Computed values

Formula & Symmetry & Functional & Remark & Heat of formation [eV/atom] & expt. \\
\hline
CdBeSSe & Pmc2$_1$, #26 & r²SCAN+D3(BJ)+SOC & - & -0.91 & - \\
Cu$_2$AgPTe$_4$ & I-42m, #121 & PBEsol & - & 0.03 & - \\
KLaTl$_2$I$_6$ (potassium lanthanum thallium iodide) & R3, #146 & HSE06 & - & -1.40 & - \\
Zn$_3$SSe$_2$ & Cc, #9 & r²SCAN+D4 & doubtful: it includes the strain energy of another functional's geometry & -0.90 & - \\
HgIn2Te2Se2 & P2 & HSE06 & - & -0.49 & - \\
In2AlNAs2 & P3m1 & LDA & - & -0.12 & - \\
CdZnLi$_2$Rb$_2$Se$_4$ & C222, #21 & SCAN+rVV10 & - & -1.21 & - \\
Rh4GaAlSn2 & Pmmm & PBEsol & - & -0.58 & - \\
LiAuTe (lithium gold telluride) & F-43m, #216 & PET-MAD-S 1.6 (machine-learned potential) & - & -0.62 & - \\
Ag$_3$TiRh$_4$ intermetallic & P4/mmm, #123 & BEEF-vdW & - & -0.01 & - \\
K$_2$CuAuO$_4$ (potassium copper gold oxide) & Amm2, #38 & r²SCAN+rVV10 & doubtful: it includes the strain energy of another functional's geometry & -1.04 & - \\
Al$_4$N$_3$As & R-3m, #166 & r2SCAN & - & -0.80 & - \\
KSrRhF$_6$ (potassium strontium rhodium fluoride) & P312, #149 & r2SCAN & - & -2.87 & - \\
AlAsO$_4$ & I4$_1$/amd, #141 & PBEsol & - & -1.83 & AlAsO4 (P3121): formation enthalpy -1431.1 kJ/mol (298.15 K) \\
YScSi & P4/nmm & LDA & - & -0.70 & - \\
Y$_2$SiS & P4/mmm, #123 & HSE06 & - & -1.59 & - \\
FrScO$_2$ (francium scandium oxide) & P6$_3$/mmc, #194 & r²SCAN+D3(BJ)-ATM & - & -2.72 & - \\
YZn2Ga2 & I4/mmm & N12 & - & -0.46 & - \\
Sr2AuN & R-3m & r2SCAN & - & -0.77 & - \\
AuRb$_3$CsICl$_2$ & Pm, #6 & TM & - & -1.43 & - \\
V$_2$Nb$_2$CN$_3$ & P2/m, #10 & SevenNet-0 (machine-learned potential) & - & -0.78 & - \\
MgGa$_2$Se$_4$ (magnesium gallium selenide) & P-42m, #111 & MS2 & doubtful: it includes the strain energy of another functional's geometry & -0.82 & - \\
Ag2ZrCl6 & R-3 & rVV10 & - & -1.40 & - \\
InGaAlN$_3$ (indium gallium aluminum nitride) & Cm, #8 & vdW-DF-cx & doubtful: it includes the strain energy of another functional's geometry & -0.83 & - \\
MgCdCu$_4$O$_6$ (magnesium cadmium copper oxide) & Pmm2, #25 & LDA & - & -1.12 & - \\
Sr$_2$Bi$_2$O$_7$ (strontium bismuth oxide) & Imma, #74 & r²SCAN+D3(BJ) & - & -1.93 & - \\
ZrVI$_6$ (zirconium vanadium iodide) & P-31m, #162 & rVV10 & not the ground state & -1.13 & - \\
Ca$_2$Ir$_3$Si (calcium iridium silicide) & R-3m, #166 & r2SCAN & - & -0.69 & - \\
BiSb$_3$Te$_4$Br$_4$ & Cm, #8 & rVV10 & - & -0.50 & - \\
Y$_2$MgGeN$_4$ & I-42m, #121 & PET-OMat-S (machine-learned potential) & - & -0.96 & - \\
GeSSe & P2$_1$/c, #14 & BEEF-vdW & - & -0.33 & - \\
Pb3SSeTe & P3m1 & PET-OMat-S (machine-learned potential) & - & -0.50 & - \\